Calculated properties

Calculations on Cu2BaTe2 (P-3m1) with DFT (PBEsol) yield a lowest Γ-point phonon frequency excluding acoustic modes (imaginary reported as negative) of 34.05 1/cm.